[r²SCAN] Pt₂Ag₈Au (space group C2/m): electrons per atom (filled shells, Pt 5d) = 9.3, band centre from the Fermi level (filled shells, Pt 5d) = -2.38 eV, electrons per atom (filled shells, Ag 4d) = 9.9, band centre from the Fermi level (filled shells, Ag 4d) = -4.63 eV, electrons per atom (filled shells, Au 5d) = 9.8, band centre from the Fermi level (filled shells, Au 5d) = -4.34 eV
[r2SCAN+rVV10] CuAuSe₂ (space group C2/m): colour CIELAB (L*) = 79, colour CIELAB (a*) = -4, colour CIELAB (b*) = 7, colour CIELAB (C*) = 8
[r²SCAN] LaPd2In (space group P63/mmc): mean Bader basin volume (La) = 21.9 Å³, mean Bader basin volume (Pd) = 22.4 Å³, mean Bader basin volume (In) = 21.6 Å³
[HSE06] BaCaAg2P2 (space group P-3m1): computed band gap = 0.56 eV
[r2SCAN + SOC] Ba₂CoPdN (space group P4/mmm): orbital moments (spins along c, Co) = 0.040 μB, orbital moments (spins along a, Co) = 0.067 μB
[r2SCAN+rVV10] La₃ScSb₄ (space group P2/c): resistivity times mean free path along worst axis = 139 ×10⁻¹⁶ Ω m²
[r2SCAN+rVV10] C₇H₅N₃OS (space group P2₁/c): nearest neighbours (H–N) = 1.06 Å, nearest neighbours (C–H) = 1.08 Å, nearest neighbours (C–N) = 1.29 Å, nearest neighbours (C–O) = 1.36 Å, nearest neighbours (C–C) = 1.39 Å, nearest neighbours (C–S) = 1.65 Å
[r²SCAN] Sc₄RhPd₂Ga (space group R3̄m): shear modulus = 40.6 GPa, Young's modulus = 109 GPa, Poisson ratio = 0.34, density = 6.59 g/cm³, hydrostatic bulk modulus = 117 GPa, universal anisotropy index = 0.29